Simulation summary

At the optB88-vdW//r2SCAN+rVV10 level, the reaction SiPh(OMe)3 → C9H13O3Si* + H* (by C-H scission; SiPh(OMe)3 = trimethoxy(phenyl)silane) on bare Mo(110) (1.12 nm² cell) (remark: not checked against measurements) shows a reaction energy before product desorption, relative to the separated reactants of -4.21 eV.

According to PBE0-D3(BJ) on r2SCAN+rVV10 geometries, the reaction Si-O + HBr → Si-Br + H-O of one molecule with one Si-O bond in glassy phosphosilicate network of composition Si32P4O74 with 0.125 P atoms per Si (averaged over 3 representative bonds) (remark: the same calculation in r2SCAN+rVV10 missed its lab check on reaction energies; the glass is a bond-switching model; at some sites the attacked bond doesn't fully break) has an E(product) − E(empty glass) − E(free molecule) of 1.06 eV.